Computed values

When V_O–F complex near the a-HfO2/a-In3GaZn2O8 interface (within non-crystalline HfO2, 5.1 Å from interface no. 1) is calculated with HSE (remark: one site in one model; the defect moves or rebonds away from this site; a lower structure may be missing; not checked against measurements), the energy released on binding a free F atom, with the Fermi level at the valence-band maximum of amorphous In3GaZn2O8 is 3.13 eV, the E_bind of F (isolated-atom reference, positive = stable against loss of the atom), E_F at mid-gap of amorphous In3GaZn2O8 is 4.27 eV and the binding energy of F relative to a free F atom (positive if bound), Fermi level at the CBM of amorphous In3GaZn2O8 is 5.40 eV.
We ran HISS on V_O–F complex near the a-SiO2/a-InGaZnO4 interface (within non-crystalline InGaZnO4, 0.7 Å from interface no. 2) (remark: one site in one model; not checked against measurements) and found that its dissociation energy for release of a free F atom, defect charge q = +1 in both initial and final states is 6.12 eV.
We ran r²SCAN on an O vacancy with added F near the interface of Si4O5N2 on Si(001) (0.3 Å into the amorphous Si4O5N2 from interface 1) (remark: one site in one model; its depth differs with its charge; not checked against measurements) and found that its F binding energy with respect to the isolated atom, Fermi energy at the valence-band edge of Si (positive if binding is favourable) is 4.75 eV.
When N_O-F complex near the a-Al2O3/a-InGaZnO4 interface (within non-crystalline InGaZnO4, 6.5 Å from interface no. 1) is calculated with HISS (remark: one site in one model; not checked against measurements), the dissociation energy for release of a free F atom, defect charge q = -1 in both initial and final states is 2.80 eV and the binding energy of F relative to a free F atom (positive if bound), Fermi level at the CBM of amorphous InGaZnO4 is 3.89 eV.
When V_O–F complex near the a-HfO2/a-InGa3Zn2O8 interface (within non-crystalline HfO2, 2.0 Å from interface no. 1) is calculated with r²SCAN (remark: one site in one model; includes a wider rearrangement of the stack; a lower structure may be missing; not checked against measurements), the energy released on binding a free F atom, with the Fermi level at the valence-band maximum of amorphous InGa3Zn2O8 is 2.51 eV, the E_bind of F (isolated-atom reference, positive = stable against loss of the atom), E_F at mid-gap of amorphous InGa3Zn2O8 is 3.36 eV and the binding energy of F relative to a free F atom (positive if bound), Fermi level at the CBM of amorphous InGa3Zn2O8 is 4.22 eV.
When a V_O–F complex near the a-Al2O3/bixbyite In2O3(001) interface (within non-crystalline Al2O3, 0.1 Å from interface no. 1) is calculated with r²SCAN (remark: one site in one model; a nearby site is lower; a lower state of another sort isn't counted; a lower structure may be missing; not checked against measurements), the binding energy relative to an isolated F atom (positive when bound) with the Fermi level at the valence band maximum of bixbyite In2O3 is 3.68 eV, the binding energy relative to an isolated F atom with the Fermi level at midgap of bixbyite In2O3 (positive = bound) is 4.51 eV and the F removal energy referenced to the free atom at E_F = E_v + E_g of bixbyite In2O3 (positive if bound) is 5.35 eV.
When an O vacancy with added F near the interface of amorphous HfO2 on amorphous InGaZn4O7 (1.8 Å into the amorphous InGaZn4O7 from interface 1) is calculated with HSE (remark: one site in one model; a lower structure may be missing; not checked against measurements), the energy released on binding a free F atom, with the Fermi level at the valence-band maximum of amorphous InGaZn4O7 is 1.88 eV, the E_bind of F (isolated-atom reference, positive = stable against loss of the atom), E_F at mid-gap of amorphous InGaZn4O7 is 3.12 eV and the binding energy of F relative to a free F atom (positive if bound), Fermi level at the CBM of amorphous InGaZn4O7 is 4.35 eV.
We ran r²SCAN on a near-interface O vacancy with incorporated F in the Al2O3/Si(001) stack (0.2 Å into the amorphous Al2O3 from interface 1, the upper (001) face of Si against Al2O3) (remark: one site in one model; not checked against measurements) and found that its dissociation energy for release of a free F atom, defect charge q = 0 in both initial and final states is 4.03 eV, its F binding energy with respect to the isolated atom, Fermi energy at the valence-band edge of Si (positive if binding is favourable) is 4.82 eV, its binding energy relative to an isolated F atom with the Fermi level at Si midgap (positive = bound) is 4.45 eV and its fluorine binding energy referenced to the free atom for a Fermi level at the silicon conduction band edge (positive when bound) is 4.55 eV.